Calculated properties

| Crystal | Space group | System | Functional | Remark | Result | experimental value |
|---|---|---|---|---|---|---|
| AgGeSn | F-43m, #216 | - | r2SCAN | - | lowest optical phonon at the zone centre (negative if imaginary) 83.10 cm⁻¹ | - |
| Cd3SSe4Sn2 | Imm2, #44 | - | PBEsol | - | volume 29.5 Å³/atom | - |
| S2Zr | R-3m, #166 | - | HSE06+D3(BJ) | - | calculated band gap 1.57 eV | S2Zr (1T, P-3m1): band gap = 1.68 eV |
| Al2CuPdZr2 | C2/m, #12 | - | r2SCAN | - | spin polarisation near the Fermi level 8.40 % | - |
| BaLiSScSe2 | Cmcm, #63 | - | r2SCAN | - | lattice constant a 4.093 Å; lattice constant b 13.77 Å; lattice constant c 10.02 Å; density 4.462 g/cm³; mean distance to the nearest neighbour 2.579 Å; shortest distance from S to its first shell of neighbours 2.360 Å | - |
| F6Li2MoNa | R-3, #148 | uniaxial [0001] strain of +3% | r2SCAN | - | largest spin moment on one atom 2.001 μB; energy relative to the unstrained cell 2.837 meV/atom; uniaxial stress, positive in tension 2.647 GPa | - |
| PPbSr | P4/nmm, #129 | - | r2SCAN+SOC | - | density of states within about 0.2 eV of the Fermi level 0.291 states/eV per atom | - |
| CdSiAsN | I212121 | - | HISS | - | calculated band gap 0.00 eV | - |
| K2AuBr4 | P4/mmm | - | HSE06 | - | bulk modulus 11 GPa | - |
| GaNiSn | F-43m, #216 | - | PBEsol+DMFT | - | largest lasting moment of a d shell in the paramagnet 0.024 μB; largest instantaneous moment of a d shell 0.953 μB; mass enhancement of the quasiparticles 1.084 | - |
| Pb5Se4Te | C2/m | -0.75% uniaxial strain along [001] | r2SCAN | without LO-TO splitting | highest zone-center phonon 134 cm-1 | - |
| corundum O3V2 | - | -1% (11-20) biaxial strain | PBEsol | - | magnetic moment 0.43 μB/atom | - |
| ordered Hg0.5Zn0.5Se | Pmc2_1, #26 | - | PET-OMat-S (machine-learned potential) | - | lowest optical phonon at the zone centre (negative if imaginary) 22.71 cm⁻¹; mean lattice thermal conductivity at 300 K 1.205 W/(m K); mean lattice thermal conductivity at 300 K with a single isotope of each element 1.212 W/(m K) | - |
| AuY2Zn | P4/mmm, #123 | - | MACE-MPA-0 (machine-learned potential) | without LO-TO splitting | highest zone-center phonon 139 cm-1 | - |
| Ge2O8TiZr | Immm, #71 | at a pressure of 10 GPa | HSE06 | without LO-TO splitting | highest zone-center phonon 892 cm-1 | - |
| GeN4SiZn2 | I-42m, #121 | uniaxial [001] strain of -3% | LDA | - | calculated smallest direct gap 1.914 eV | - |
| AlMn2Mo | Fm-3m, #225 | - | HSE06 | doubtful | magnetic moment 1.41 μB/atom | - |
| Br6LaRb3 | C2/m, #12 | - | HSE06+BSE | doubtful | binding energy of the lowest direct exciton 1.939 eV; energy of the lowest bright exciton 4.333 eV; refractive index at 589 nm with excitons 1.830 | - |
| Sc2Te | I4/mmm | +1.5% biaxial strain in the (001) plane | r2SCAN+SOC | - | volume 23.1 Å³/atom | - |
| InAl2NP2 | I-4m2 | -4.5% uniaxial strain along [001] | HSE06 | - | calculated band gap 1.47 eV | - |
| Br4RaSr | R-3m, #166 | - | HSE06 | - | calculated band gap 5.23 eV | - |
| CdBeSSe | Pmn21 | - | r2SCAN | - | hole mass (harmonic mean over directions) 0.505 m_e; highest zone-centre vibration of the computed cell 566.1 cm⁻¹ | - |
| Al3Si | Pm-3m, #221 | at the lattice parameters of Al3Ge | r2SCAN+D3(BJ) | doubtful | density of states within about 0.2 eV of the Fermi level 0.429 states/eV per atom; mean Fermi velocity 10.38 10⁵ m/s | - |
| hexagonal GeSb4Te7 | P-3m1, #164 | uniaxial [11-20] strain of +1.5%, laterally clamped | optB86b-vdW | - | calculated band gap 0.25 eV | GeSb4Te7 (amorphous): optical gap = 0.5 eV (film, optical transmission) |